First-principles data

formula  symmetry  system  method  work function [eV]
BaInP(100)  Pnma, orthorhombic  7.6 Å slab  DFT-r2SCAN  3.23
Sc6Ag5Sn  -  slab model of the (001) surface, thickness ≈ 7 Å, indexed as {110} in the underlying cubic cell, Cd substituted for the outermost Ag  v2-sregTM  4.10
Nb3WMo8  Immm  (001) surface, 9.5 Å film  HSEsol  4.14
Sr2Pt4Si3(100)  I-4m2, tetragonal  6.2 Å slab  r²SCAN+D3(BJ)-ATM  3.82
WCo2Ni  I4/mmm  (100) surface, 9.0 Å film  DFT-HSE06  4.67
Ni3Ga2Al  P4/mmm  (110) surface, 8.1 Å film  DFT-r2SCAN  4.79
LaRhPdP2  -  slab model of the (100) surface, around 8 Å in thickness, indices relative to the ordered structure's axes  DFT-PBEsol  4.09
Ni2Ga2Al  -  slab model of the (11-20) surface, about 8 Å thick, orientation given in the ordered crystal's axes, with silicon in place of the outermost aluminum  DFT (LDA)  4.99